Compound	Space group	Case	Functional	Remark	Result
Ta3Al5	P4/mmm	Zn substituting for Al (next to 8 Al and 4 Ta), 1 in 20	GGA-PBE	doubtful: it includes the strain energy of another functional's geometry	ΔE_sub 0.08 eV
(112̄0) Al₃SbAs₂ surface	P3m1, #156	8.3 Å thick film	GGA-PBEsol	-	calculated band gap 0.89 eV
magnesium yttrium germanide (MgY₂Ge₂)	P4/mbm, #127	-	GGA-PBE	-	DOS near EF (about ±0.4 eV) 0.320 states/eV per atom
(112̄0) ordered Ga₀.₈Al₀.₂P surface	R3m, #160	5.7 Å thick film	revPBE	-	electron affinity 4.83 eV
hafnium palladium silicide (HfPdSi)	Pnma, #62	neutral Hf vacancy defect (Vac_Hf), 24-site supercell, all Δμ = 0 relative to the elemental phases	GGA-PBE	-	energy of formation 3.83 eV
ordered Mg₀.₂Zn₀.₈O	Imm2, #44	-	GGA-PBEsol	doubtful	harmonic average of the effective mass of holes over crystal directions 0.581 m₀
dinickel germanide	P6₃/mmc, #194	Al replacing Ge (Al_Ge), 1 out of 12	GGA-PBEsol	-	ΔE_sub -0.62 eV
Nb₅Te₂S₂	C2/m, #12	-	PET-OMat-S (machine-learned potential)	-	E_form -0.64 eV per atom
PdNi	-	(100) film, about 13 Å thick ({111} on the underlying cubic axes), with Au for the outermost Pd	GGA-PBE	-	DOS near EF (about ±0.2 eV) 1.375 states/eV per atom; DOS spin polarization near EF -73.96 %; maximum local spin moment 0.834 Bohr magnetons
sodium cobalt zirconium fluoride (NaCoZr₂F₁₁)	C2/m, #12	O replacing F (O_F) (site 5 of 5), 9.09% O doping	PBE0	-	calculated widest band gap in the vicinity of the Fermi level 2.850 eV; calculated HOMO-LUMO gap 2.433 eV; cell spin magnetic moment 4 Bohr magnetons; maximum local spin moment 3.337 Bohr magnetons
ZrMoTeO8	P3m1	sheet, 1 layer	PBE+D3(BJ)	doubtful	effective mass of electrons 2.82 m₀
potassium phosphide (KP₂)	Fd3̄m, #227	-	GGA-PBE	doubtful	E_form 0.11 eV per atom
hafnium tantalum niobium carbide (Hf₂Ta₂NbC₅)	R3̄m, #166	B replacing C (B_C) (next to 3 Nb and 3 Ta), 20% B doping	r2SCAN meta-GGA	-	DOS near EF (about ±0.4 eV) 0.256 states/eV per atom
ordered MoS₀.₇₅Te₁.₂₅	Pm, #6	-	rev-vdW-DF2	-	E_form -0.52 eV per atom
titanium orthosilicate	Pmc2₁, #26	-	rSCAN	doubtful	harmonic average of the effective mass of holes over crystal directions 1.706 m₀
CdZn3S4	P3m1	-	GGA-PBEsol	-	lattice constant a 3.858 Å; c-axis lattice parameter 25.49 Å